First-principles data

We ran r²SCAN on ScCu4Ga (Cmmm) (on the lattice of YCu4Ga) and found that its electron-phonon coupling constant λ is 0.520 and its electrons' mean free path at 300 K is 5.759 nm.
We ran r²SCAN on Ta2SiGe3 (C2) and found that its electron-phonon coupling constant λ is 0.434 and its electrons' mean free path at 300 K is 6.337 nm.
We ran PBEsol on Nb2WSi6 (C222) (on the lattice of V2WSi6) and found that its electron-phonon coupling constant λ is 0.322 and its electrons' mean free path at 300 K is 8.658 nm.
We ran r²SCAN on La2PtGe (Amm2) and found that its electron-phonon coupling constant λ is 0.318 and its electrons' mean free path at 300 K is 6.870 nm.
We ran r²SCAN on fluorite-type CoSi2 and found that its electron-phonon coupling constant λ is 0.388 and its electrons' mean free path at 300 K is 11.07 nm.
When Ca2NiP (Amm2) is calculated with r²SCAN, the electron-phonon coupling constant λ is 0.483 and the electrons' mean free path at 300 K is 3.473 nm.
We ran r²SCAN on TaCu (Cmmm) (on the lattice of TaAl) and found that its electron-phonon coupling constant λ is 0.864 and its electrons' mean free path at 300 K is 3.232 nm.
We ran r²SCAN on Ru3Rh (Pmm2) and found that its electron-phonon coupling constant λ is 0.480 and its electrons' mean free path at 300 K is 6.666 nm.
When LiAl3 (Cmmm) (on the lattice of ZnAl3) is calculated with r²SCAN, the electron-phonon coupling constant λ is 0.484 and the electrons' mean free path at 300 K is 14.43 nm.
When TiAl2 (Pmmn) is calculated with r²SCAN, the electron-phonon coupling constant λ is 0.539 and the electrons' mean free path at 300 K is 6.301 nm.
When Ta3CN2 (Cm) is calculated with r²SCAN, the electron-phonon coupling constant λ is 0.370 and the electrons' mean free path at 300 K is 5.188 nm.
We ran r²SCAN on PtCd2 (Cmcm) (on the lattice of PtAg2) and found that its electron-phonon coupling constant λ is 0.230 and its electrons' mean free path at 300 K is 21.16 nm.
We ran r²SCAN on Cu7Si (Fm-3m) and found that its electron-phonon coupling constant λ is 0.204 and its electrons' mean free path at 300 K is 19.63 nm.
When Mo4Pt3Cu (Cmm2) (on the lattice of Mo4Pt3Ag) is calculated with PBEsol, the electron-phonon coupling constant λ is 0.409 and the electrons' mean free path at 300 K is 4.577 nm.
We ran r²SCAN on TaV2N (C2/m) and found that its electron-phonon coupling constant λ is 0.365 and its electrons' mean free path at 300 K is 6.105 nm.
When HfZrGa2 (Amm2) is calculated with r²SCAN, the electron-phonon coupling constant λ is 0.309 and the electrons' mean free path at 300 K is 6.678 nm.
We ran PBEsol on SrZn2Ge2 (C2/m) (remark: doubtful) and found that its electron-phonon coupling constant λ is 0.209 and its electrons' mean free path at 300 K is 13.51 nm.
When ZrRuCoGa (F-43m) is calculated with PBEsol (remark: doubtful), the electron-phonon coupling constant λ is 0.037 and the electrons' mean free path at 300 K is 44.79 nm.
When Ag3Al5 (Amm2) is calculated with PBEsol, the electron-phonon coupling constant λ is 0.407 and the electrons' mean free path at 300 K is 11.19 nm.
We ran PBEsol on La3Ge (Pm-3m) (remark: doubtful) and found that its electron-phonon coupling constant λ is 1.698 and its electrons' mean free path at 300 K is 1.309 nm.
We ran r²SCAN on ScTaB4 (Immm) and found that its electron-phonon coupling constant λ is 0.163 and its electrons' mean free path at 300 K is 30.35 nm.
We ran PBEsol on B20 ReSi and found that its electron-phonon coupling constant λ is 0.668 and its electrons' mean free path at 300 K is 2.318 nm.
When CuInSn (F-43m) is calculated with r²SCAN, the electron-phonon coupling constant λ is 0.414 and the electrons' mean free path at 300 K is 13.57 nm.
We ran r²SCAN on Y3ZrO (Pm-3m) and found that its electron-phonon coupling constant λ is 0.506 and its electrons' mean free path at 300 K is 2.956 nm.